Computed values

Y₄Pt₄GaSn intermetallic in P4/m by r²SCAN (remark: doubtful: the cell and its end members may not have kept one structure) -> enthalpy of mixing ΔH_mix from the P4/mbm end members Y₂Pt₂Sn and Y₂Pt₂Ga 2.266 meV atom⁻¹